r²SCAN predicts that TaBiBa2O6 (space group R-3, rhombohedral) (no spin) has a formation energy of -2.77 eV/atom.

r2SCAN+rVV10 predicts that Sr2Bi2Te5 (space group P-3m1) has a formation energy of -1.02 eV/atom.

r2SCANh predicts that Ca2BiO6As (space group Cmc21, orthorhombic) has a formation energy of -2.30 eV/atom.

r²SCAN predicts that NiV2S4 (space group C2/m) has a formation energy of -1.02 eV/atom.

r²SCAN gives Rh3TbB2 (space group P6/mmm, hexagonal) (no spin) a formation energy of -0.79 eV/atom.

r²SCAN predicts that Co2GeP (space group Pmn21, orthorhombic) has a formation energy of -0.34 eV/atom.

r²SCAN predicts that Cd4Rh (space group Im-3m, cubic) has a formation energy of -0.11 eV/atom.

r²SCAN gives CdAg2GeO4 (space group I-4, tetragonal) a formation energy of -1.02 eV/atom.

r²SCAN predicts that SrSiF6 (space group R-3m, rhombohedral) has a formation energy of -3.81 eV/atom.

r2SCAN+U gives FeLaGe2O7 (space group P21/c, monoclinic) a formation energy of -2.36 eV/atom.

r2SCAN+U gives RbNa2FeO3 (space group Pnma) a formation energy of -1.68 eV/atom.

r²SCAN gives MoCrAl2B2 (space group Amm2) a formation energy of -0.38 eV/atom.

r²SCAN gives Mn2PbF6 (space group P-31m, trigonal) a formation energy of -2.75 eV/atom.

r²SCAN predicts that Na2SrS2O8 (space group R-3m, rhombohedral) has a formation energy of -2.16 eV/atom.

r²SCAN predicts that Co2ScSi2 (space group I4/mmm, tetragonal) has a formation energy of -0.72 eV/atom.

r²SCAN predicts that Mo2NbTi2 (space group R-3m, rhombohedral) has a formation energy of -0.11 eV/atom.